Simulation summary

According to GGA-PBEsol, Ni<sub>8</sub>V (I4/mmm) has a bulk modulus of 237 GPa. Experimentally, In2HgTe4 (defect stannite, I-42m) has a bulk modulus of 29.9 GPa (single crystal, 77 K or room temperature, ultrasonic pulse superposition). At the r2SCAN+rVV10 level, defect chalcopyrite In<sub>2</sub>HgTe<sub>4</sub> shows a bulk modulus of 29 GPa. At the r²SCAN level, Fe<sub>3</sub>Hf<sub>2</sub>Si (P6<sub>3</sub>/mmc) shows a net moment of 0.7 μB per atom. According to the study of doping limits (r2SCAN+rVV10, against HSE06's band edges), Be<sub>2</sub>MgTe<sub>3</sub> (Cc) has a n-type doping limit below the conduction-band bottom of 0.65 eV, a p-type doping limit above the valence-band top of -0.38 eV and a higher doping limit of 0.65 eV.